Computed values

crystal & space group & system & method & surface energy [J/m²] \\
\hline
Al1 La2 Si1 (010) surface & P2$_{1}$/m, monoclinic & 12.2 Å thick layer & GGA-PBEsol & 1.10 \\
B1 Hf3 Se3 (010) surface & P2$_{1}$/m, monoclinic & 5.3 Å thick layer & GGA-PBEsol & 1.77 \\